## otherwise H-covered Si(001)-2×1, band of the Si-H stretch of SiH bonded to Cl and two Si (one mode per cell) at the reacting site before the step Cl* + H* → HCl(g) (with both atoms from the first of two neighbouring top atoms that aren't dimerised (SiH-Cl and SiH-H); each site atom also has an outer H), 2.4 nm² cell
PBEsol results
remark: not checked against measurements; rough, from few k-points
integrated IR absorption intensity per cell, summed over both in-plane polarisations: 290 km/mol